Calculated properties

Calculations on Lu on Hf's site next to Ti on Hf's site in monoclinic HfO2 (space group P21/c) (charge +2, spin 3/2, about C1 symmetry, nucleus: Hf with 7 O at 2.03 to 2.29 Å, 2.29 Å from the atom with the most spin) with DD-PBE0 on HSE06 geometries (remark: hardly checked against measurements for such a metal; the isotropic part lacks core polarization) yield a Hf-177 isotropic HFCC of -10.1 MHz and a ¹⁷⁷Hf dipolar HFC A_dip (A∥ = A_iso + 2A_dip) of -0.12 MHz.

Calculations on the Ta-Al pair (Ta_{Hf}–Al_{Hf}) in ordered Hf0.5Zr0.5O2 (space group Pc, no. 7) (polar orthorhombic phase, Hf and Zr in alternate (001) planes, charge +1, spin 1/2, about C1 symmetry, nucleus: Hf with 7 O at 2.02 to 2.47 Å, 2.47 Å from the atom with the most spin) with DD-PBE0 on HSE06 geometries (remark: the isotropic part lacks core polarization) yield a Hf-177 isotropic HFCC of -8.96 MHz and a ¹⁷⁷Hf dipolar HFC A_dip (A∥ = A_iso + 2A_dip) of 0.29 MHz.

With hybrid DFT (HSE06), we obtain for Fe on Hf's site in HfSiO4 (space group I41/amd) (charge -1, spin 5/2, about D2d symmetry, nucleus: Hf with 8 O at 2.06 to 2.28 Å, 3.56 Å from the atom with the most spin, mean of 4 alike) (remark: hardly checked against measurements for such a metal; the isotropic part lacks core polarization) a Hf-177 isotropic HFCC of -0.74 MHz and a ¹⁷⁷Hf dipolar HFC A_dip (A∥ = A_iso + 2A_dip) of 0.09 MHz.

With DD-PBE0 on HSE06 geometries, we obtain for the Hf-Hf pair (Hf_{Al}–Hf_{Al}) in theta-Al2O3 (space group C2/m, no. 12) (charge +1, spin 1/2, on the Al site with 6 O at a mean 1.93 Å and the Al site with 6 O at a mean 1.93 Å, about Cs symmetry, nucleus: Hf with 6 O at 2.02 to 2.15 Å, part of the defect and with the most spin, mean of 2 alike) (remark: hardly checked against measurements for such a metal; the orbital term is left out, and may be large; the isotropic part lacks core polarization) a Hf-177 isotropic HFCC of -44.4 MHz and a ¹⁷⁷Hf dipolar HFC A_dip (A∥ = A_iso + 2A_dip) of -10.7 MHz.